Calculated properties

[r2SCAN with spin–orbit coupling] FLiO3S (C2/m, no. 12), p-type transport (remark: The holes are so heavy that they may hop rather than move in bands, which the calculation assumes): maximum power factor divided by relaxation time at 300 K = 5.1 ×10¹⁰ W/(m K² s), maximum power factor divided by relaxation time at 600 K = 5.4 ×10¹⁰ W/(m K² s), maximum power factor divided by relaxation time at 900 K = 4.6 ×10¹⁰ W/(m K² s)
[PBEsol with spin–orbit coupling] LaAuSb2 (P4/nmm): resistivity at 300 K with current parallel to a = 30 uOhm cm, c-axis resistivity at 300 K = 140 uOhm cm